Simulation summary

Compound & Symmetry & Case & Theory & Remark & Result & experimental value \\
\hline
cubic SrZrO3 & Pm-3m, no. 221 & biaxially strained by +2% in the (111) plane & DFT-PBE & - & hole mass (harmonic mean over directions) 1.354 m_e; energy relative to the unstrained cell 9.439 meV/atom; mean in-plane stress, positive in tension 5.289 GPa & - \\
Br2Cl3F3 & Cm, no. 8 & biaxially strained by +0.75% in the (001) plane & DFT (LDA) & doubtful: it relaxed to a cell whose proportions differ from the given one's by over 8% & hole mass (harmonic mean over directions) 1.836 m_e; energy relative to the unstrained cell 0.137 meV/atom; mean in-plane stress, positive in tension 0.139 GPa & - \\
GeTiO3 & Pm-3m, no. 221 & - & r2SCAN+rVV10 & doubtful & hole mass (harmonic mean over directions) 1.434 m_e & - \\
Ge3Si3N8 & R3, no. 146 & - & RPBE & doubtful & hole mass (harmonic mean over directions) 1.567 m_e & - \\
ScTaPd2Ge2 & R3m, no. 160 & - & BLYP & doubtful & hole mass (harmonic mean over directions) 0.821 m_e & - \\
Mg2CdZnS4 & Pm, no. 6 & - & DFT-PBE & - & hole mass (harmonic mean over directions) 0.460 m_e & - \\
Cu2GaAlTe4 & I-4 & - & DFT (LDA) & - & hole mass (harmonic mean over directions) 0.177 m_e & - \\
AgP2 & P21/c, no. 14 & biaxially strained by +1% in the (001) plane & PBEsol+D3 & - & hole mass (harmonic mean over directions) 0.283 m_e & - \\
alpha-TiNBr & Pmmn & -0.75% biaxial strain in the (001) plane & LDA+U & doubtful & hole mass (harmonic mean over directions) 0.398 m_e & - \\
AuBiCl4 & Cmmm & - & DFT (LDA) & doubtful & hole mass (harmonic mean over directions) 1.468 m_e & - \\
NaBiPb2O6 & P4mm, no. 99 & - & DFT-PBE & doubtful & hole mass (harmonic mean over directions) 1.883 m_e & - \\
GeSiO4 & P321, no. 150 & biaxially strained by +1% in the (0001) plane & DFT-PBEsol & doubtful & hole mass (harmonic mean over directions) 2.149 m_e & - \\
Al4AsPSb2 & Fmm2, no. 42 & - & DFT (LDA) & - & hole mass (harmonic mean over directions) 0.353 m_e & - \\
PbZnSe2 & R3m & - & TASK & - & hole mass (harmonic mean over directions) 0.525 m_e & - \\
CdAlS2Cl & P2/m, no. 10 & - & PBEsol+D3(BJ) & - & hole mass (harmonic mean over directions) 0.831 m_e & - \\
KBiHf2O6 & Amm2, no. 38 & at 5 gigapascals & DFT-PBEsol & - & hole mass (harmonic mean over directions) 1.686 m_e & - \\
LaSO & Cmce, no. 64 & -0.75% uniaxial deformation along [100] & DFT-PBEsol & doubtful & hole mass (harmonic mean over directions) 0.912 m_e & - \\
Mg2TiSiO6 & R3, no. 146 & - & DFT-PBEsol & - & hole mass (harmonic mean over directions) 1.636 m_e; shear modulus (Hill average) 102.0 GPa; Young's modulus (Hill average) 258.6 GPa; elastic constant C11 372.8 GPa; elastic constant C12 153.1 GPa & - \\
In2GeSiO7 & Cm & +2.25% shear strain between [001] and [010] & DFT-PBEsol & doubtful & hole mass (harmonic mean over directions) 2.397 m_e & - \\
Mg2CaHgS4 & R3m, no. 160 & - & DFT-PBE & - & hole mass (harmonic mean over directions) 0.635 m_e & - \\
LiInO2 & P63/mmc, no. 194 & - & DFT-PBEsol & doubtful & hole mass (harmonic mean over directions) 1.802 m_e & - \\
LaYAl2O6 & I-42m, no. 121 & under uniaxial strain of -3.6% in the [100] direction, other dimensions fixed & DFT (LDA) & - & hole mass (harmonic mean over directions) 0.959 m_e & - \\
21R-SiC & - & - & GFN1-xTB (tight binding) & - & hole mass (harmonic mean over directions) 0.917 m_e & SiC (4H, P63mc): hole mass = 1 m_e (density-of-states) \\
anhydrite (CaSO4) & - & +1.6% uniaxial deformation along [100] & DFT-PBEsol & doubtful & hole mass (harmonic mean over directions) 4.117 m_e & - \\